Computed values

- monoclinic ZrO2, Ge-Y pair (Ge_{Zr}–Y_{Zr}), charge 0, spin 1/2, about C1 symmetry, nucleus: O with 3 Zr at 2.12 to 2.18 Å and 1 O at 2.20 Å, with the most spin: PBEsol on HSE06 geometries (remark: a lower, rearranged state exists) ¹⁷O Fermi contact term -40.9 MHz, A_dip(¹⁷O) (A∥ = A_iso + 2A_dip) -71.9 MHz, eQV_zz/h at the ¹⁷O nucleus -6.36 MHz, site spin magnetisation (Voronoi-cell integration) 0.459 electrons
- baddeleyite-type HfO2, Ba-Sn pair (Ba_{Hf}–Sn_{Hf}), charge -1, spin 1/2, about C1 symmetry, nucleus: O with 3 Hf at 2.05 to 2.11 Å, 2.61 Å from the atom with the most spin: PBEsol on HSE06 geometries ¹⁷O Fermi contact term -6.61 MHz, A_dip(¹⁷O) (A∥ = A_iso + 2A_dip) -6.21 MHz, eQV_zz/h at the ¹⁷O nucleus -0.46 MHz, site spin magnetisation (Voronoi-cell integration) 0.038 electrons
- α-Al2O3 [R-3c], Mg on Al's site next to Si on Al's site, charge -1, spin 1/2, about C1 symmetry, nucleus: O with 3 Al at 1.79 to 1.92 Å, 2.35 Å from the atom with the most spin: PBEsol on HSE06 geometries (remark: this charge is never the stable one) ¹⁷O Fermi contact term -103 MHz, A_dip(¹⁷O) (A∥ = A_iso + 2A_dip) -12.3 MHz, eQV_zz/h at the ¹⁷O nucleus 2.27 MHz, site spin magnetisation (Voronoi-cell integration) 0.094 electrons